Relaxed structures from a DFT study of one impact of a neutral 25 eV Ar atom on β-Si3N4(0001) with 6.0 NH2 and 6.0 NH per nm², after adding 2.7 HCl per nm²; incident along the normal, on a line that passes 1.67 Å from Cl 1.9 Å above the top and 1.51 Å from H 0.5 Å above the top

They can include metastable forms, forms that only their symmetry keeps from distorting, and reference structures, such as a clean host or a free molecule. Many lattices were held, and may come from another functional. Learned potentials proposed many of the starting structures, and made any amorphous part.

A slab (4 Cl, 49 H, 69 N and 45 Si atoms), relaxed in r2SCAN with the first 60 atoms held:
167
Lattice="-6.5791 11.3953 0 -6.5791 -11.3953 0 0 0 26.8" pbc="T T F"
H -6.299 -6.236 2
H -8.83 -2.822 2
H -4.608 -2.337 2
H -2.251 0.976 2
H -6.299 1.361 2
H -11.187 1.461 2
H -8.83 4.775 2
H -4.608 5.26 2
H -6.299 8.957 2
H -7.236 -8.669 2.36
H -8.612 -5.731 2.36
H -3.89 -4.592 2.359
H -2.033 -1.933 2.36
H -7.236 -1.072 2.36
H -10.469 -0.794 2.359
H -8.612 1.866 2.36
H -3.89 3.005 2.359
H -7.236 6.525 2.36
N -6.782 -9.003 3.197
N -4.386 -7.597 3.197
Si -5.427 -6.218 3.197
N -8.549 -5.171 3.197
N -4.406 -4.818 3.197
Si -9.251 -3.586 3.197
Si -5.059 -1.591 3.197
N -6.782 -1.406 3.197
N -1.97 -1.372 3.197
N -10.985 -1.02 3.197
N -4.386 0 3.197
Si -2.672 0.213 3.197
Si -5.427 1.379 3.197
Si -11.638 2.207 3.197
N -8.549 2.426 3.197
N -4.406 2.779 3.197
Si -9.251 4.011 3.197
Si -5.059 6.006 3.197
N -6.782 6.191 3.197
N -4.386 7.597 3.197
Si -5.427 8.975 3.197
Si -7.731 -8.975 4.649
N -6.376 -6.19 4.649
Si -8.099 -6.006 4.649
Si -3.907 -4.011 4.649
N -2.193 -3.798 4.649
N -8.752 -2.778 4.649
N -4.609 -2.426 4.649
Si -1.52 -2.207 4.649
Si -7.731 -1.378 4.649
Si -10.487 -0.213 4.649
N -8.772 0 4.649
N -2.173 1.02 4.649
N -11.188 1.372 4.649
N -6.376 1.406 4.649
Si -8.099 1.591 4.649
Si -3.908 3.586 4.649
N -2.193 3.798 4.649
N -8.752 4.818 4.649
N -4.609 5.171 4.649
Si -7.731 6.218 4.649
N -6.376 9.003 4.649
N -6.798 -9.007 6.093
N -4.387 -7.596 6.107
Si -5.421 -6.209 6.104
N -8.544 -5.183 6.106
N -4.405 -4.801 6.093
Si -9.243 -3.592 6.111
Si -5.068 -1.589 6.098
N -6.796 -1.407 6.1
N -1.951 -1.383 6.098
N -10.981 -1.006 6.102
N -4.382 0.003 6.113
Si -2.663 0.201 6.1
Si -5.419 1.384 6.1
Si -11.65 2.211 6.103
N -8.528 2.42 6.095
N -4.401 2.793 6.099
Si -9.249 4 6.1
Si -5.071 6.007 6.092
N -6.795 6.19 6.101
N -4.389 7.595 6.132
Si -5.418 8.987 6.092
N -4.582 -2.398 7.543
N -8.767 4.812 7.547
Si -7.727 -8.996 7.561
N -6.362 -6.182 7.557
Si -8.074 -6.01 7.569
Si -3.922 -3.989 7.551
N -2.197 -3.801 7.647
N -8.782 -2.78 7.57
Si -1.514 -2.22 7.555
Si -7.742 -1.387 7.565
Si -10.483 -0.176 7.555
N -8.771 0.008 7.632
N -2.16 0.995 7.556
N -11.2 1.386 7.553
N -6.355 1.404 7.567
Si -8.082 1.594 7.56
Si -3.897 3.59 7.556
N -4.611 5.173 7.554
Si -7.761 6.199 7.551
N -6.365 9.003 7.556
N -8.764 -7.604 7.658
N -6.73 -9.017 8.942
N -4.439 -4.839 8.935
N -6.731 -1.402 8.929
N -11.004 -1.048 8.94
N -8.549 2.491 8.921
N -6.742 6.195 8.929
Si -5.43 -6.229 9.029
N -8.582 -5.133 8.95
Si -5.055 -1.598 9.017
N -1.989 -1.367 8.975
Si -2.664 0.219 9.022
Si -5.404 1.339 9.005
Si -11.605 2.216 9.033
N -4.396 2.732 8.966
Si -9.263 4.029 9.023
Si -5.06 6.044 8.962
Si -5.389 8.964 8.968
N -4.383 -7.587 9.105
Si -9.235 -3.563 9.058
N -4.366 -0.014 9.122
N -4.387 7.597 9.168
H -7.085 -8.363 9.645
H -3.7 -4.845 9.644
H -2.549 -1.984 9.586
H -3.591 2.59 9.596
H -8.717 1.895 9.73
H -8.587 -5.68 9.813
H -7.281 -1.626 9.773
H -10.487 -0.802 9.784
H -7.225 6.438 9.794
H -4.875 4.1 10.278
H -7.212 9.69 10.252
N -4.472 -2.386 10.434
N -2.278 1.129 10.427
N -6.332 -6.351 10.471
N -8.679 -2.764 10.474
N -11.061 1.483 10.471
N -8.899 4.898 10.452
N -4.751 5.11 10.484
N -6.369 9.124 10.483
H -4.808 -3.325 10.621
H -1.312 1.353 10.64
Cl -6.399 1.405 10.832
H -6.972 -5.684 10.884
H -11.385 0.625 10.902
H -7.985 4.966 10.886
H -9.358 -2.234 11.03
H -3.832 5.249 10.982
H -6.658 8.242 10.963
H -8.227 -3.416 11.117
H -5.969 -6.963 11.192
H -10.652 2.082 11.178
H -9.601 4.853 11.184
H -5.469 5.43 11.183
H -5.766 9.617 11.202
H -4.533 -1.812 11.271
H -2.803 0.9 11.265
Cl -8.896 -5.734 12.339
Cl -6.83 6.576 12.349
Cl -10.882 -1.103 12.471
H -10.092 -4.477 13.366
H -10.765 -2.882 13.437
H -5.19 7.157 13.487
N -10.839 -3.869 13.804
H -10.766 -3.884 14.82

A slab after an impact (4 Cl, 49 H, 69 N and 45 Si atoms), relaxed in r2SCAN with the first 60 atoms held:
167
Lattice="-6.5791 11.3953 0 -6.5791 -11.3953 0 0 0 26.8" pbc="T T F"
H -6.299 -6.236 2
H -8.83 -2.822 2
H -4.608 -2.337 2
H -2.251 0.976 2
H -6.299 1.361 2
H -11.187 1.461 2
H -8.83 4.775 2
H -4.608 5.26 2
H -6.299 8.957 2
H -7.236 -8.669 2.36
H -8.612 -5.731 2.36
H -3.89 -4.592 2.359
H -2.033 -1.933 2.36
H -7.236 -1.072 2.36
H -10.469 -0.794 2.359
H -8.612 1.866 2.36
H -3.89 3.005 2.359
H -7.236 6.525 2.36
N -6.782 -9.003 3.197
N -4.386 -7.597 3.197
Si -5.427 -6.218 3.197
N -8.549 -5.171 3.197
N -4.406 -4.818 3.197
Si -9.251 -3.586 3.197
Si -5.059 -1.591 3.197
N -6.782 -1.406 3.197
N -1.97 -1.372 3.197
N -10.985 -1.02 3.197
N -4.386 0 3.197
Si -2.672 0.213 3.197
Si -5.427 1.379 3.197
Si -11.638 2.207 3.197
N -8.549 2.426 3.197
N -4.406 2.779 3.197
Si -9.251 4.011 3.197
Si -5.059 6.006 3.197
N -6.782 6.191 3.197
N -4.386 7.597 3.197
Si -5.427 8.975 3.197
Si -7.731 -8.975 4.649
N -6.376 -6.19 4.649
Si -8.099 -6.006 4.649
Si -3.907 -4.011 4.649
N -2.193 -3.798 4.649
N -8.752 -2.778 4.649
N -4.609 -2.426 4.649
Si -1.52 -2.207 4.649
Si -7.731 -1.378 4.649
Si -10.487 -0.213 4.649
N -8.772 0 4.649
N -2.173 1.02 4.649
N -11.188 1.372 4.649
N -6.376 1.406 4.649
Si -8.099 1.591 4.649
Si -3.908 3.586 4.649
N -2.193 3.798 4.649
N -8.752 4.818 4.649
N -4.609 5.171 4.649
Si -7.731 6.218 4.649
N -6.376 9.003 4.649
N -6.797 -9.007 6.093
N -4.388 -7.596 6.108
Si -5.422 -6.208 6.105
N -8.544 -5.184 6.107
N -4.405 -4.801 6.093
Si -9.243 -3.593 6.111
Si -5.068 -1.589 6.099
N -6.797 -1.408 6.101
N -1.952 -1.383 6.098
N -10.981 -1.006 6.103
N -4.383 0.003 6.113
Si -2.664 0.201 6.101
Si -5.42 1.384 6.1
Si -11.649 2.211 6.103
N -8.529 2.42 6.095
N -4.402 2.793 6.099
Si -9.25 4 6.101
Si -5.071 6.006 6.093
N -6.796 6.189 6.102
N -4.389 7.595 6.13
Si -5.417 8.987 6.092
N -4.584 -2.399 7.544
N -8.769 4.81 7.548
Si -7.727 -8.996 7.561
N -6.362 -6.182 7.559
Si -8.074 -6.01 7.571
Si -3.922 -3.99 7.552
N -2.197 -3.801 7.647
N -8.783 -2.781 7.57
Si -1.513 -2.22 7.554
Si -7.744 -1.389 7.565
Si -10.485 -0.177 7.556
N -8.772 0.006 7.635
N -2.16 0.995 7.558
N -11.202 1.386 7.555
N -6.357 1.406 7.566
Si -8.084 1.593 7.561
Si -3.897 3.59 7.556
N -4.611 5.172 7.555
Si -7.761 6.198 7.552
N -6.365 9.004 7.556
N -8.765 -7.604 7.657
N -6.731 -9.02 8.944
N -4.438 -4.838 8.937
N -6.73 -1.408 8.927
N -11.009 -1.049 8.943
N -8.552 2.489 8.923
N -6.744 6.193 8.93
Si -5.431 -6.228 9.032
N -8.58 -5.133 8.953
Si -5.054 -1.599 9.018
N -1.989 -1.369 8.974
Si -2.665 0.217 9.022
Si -5.405 1.339 9.004
Si -11.607 2.215 9.037
N -4.394 2.73 8.966
Si -9.266 4.027 9.024
Si -5.06 6.043 8.965
Si -5.393 8.961 8.97
N -4.386 -7.588 9.11
Si -9.236 -3.564 9.06
N -4.368 -0.013 9.122
N -4.387 7.596 9.169
H -3.7 -4.843 9.646
H -2.548 -1.985 9.586
H -3.587 2.586 9.593
H -7.094 -8.378 9.653
H -8.733 1.892 9.728
H -8.577 -5.676 9.819
H -7.285 -1.577 9.779
H -10.468 -0.823 9.778
H -7.229 6.423 9.797
H -4.848 4.095 10.267
H -7.217 9.674 10.261
N -4.473 -2.382 10.439
N -2.279 1.121 10.432
N -6.327 -6.348 10.477
N -8.697 -2.75 10.474
N -11.057 1.48 10.475
N -8.899 4.898 10.452
N -4.746 5.107 10.483
N -6.372 9.109 10.487
H -4.801 -3.323 10.632
H -1.313 1.328 10.657
Cl -6.404 1.4 10.829
H -6.966 -5.681 10.896
H -11.372 0.614 10.898
H -7.984 4.949 10.887
H -3.831 5.261 10.989
H -6.655 8.222 10.962
H -8.16 -3.364 11.087
H -9.401 -2.294 11.063
H -5.973 -6.971 11.194
H -10.685 2.091 11.192
H -9.601 4.852 11.184
H -5.471 5.408 11.18
H -5.771 9.599 11.213
H -4.531 -1.804 11.274
H -2.817 0.896 11.264
Cl -8.895 -5.74 12.349
Cl -6.831 6.553 12.35
Cl -10.923 -1.132 12.496
H -10.105 -4.505 13.405
H -10.786 -2.917 13.492
H -5.208 7.119 13.508
N -10.861 -3.908 13.844
H -10.804 -3.943 14.861
